SiC2N6H12F6 (C2/m)
functional: HSE
computed least direct gap: 6.76 eV

ZnCu₂SiTe₂S₂ (C2)
functional: r2SCAN+rVV10
computed least direct gap: 1.00 eV

Y₂O₂Te (C2/c)
functional: HSE
computed least direct gap: 2.76 eV
density: 5.80 g/cm³
energy above competing phases: -105 meV/atom

cerussite (PbCO₃) (Pnma)
functional: HSE
computed least direct gap: 4.90 eV
density: 6.45 g/cm³
energy above competing phases: -76 meV/atom
observed: band gap 4.4 eV, density 6.5 g/cm³ (cerussite)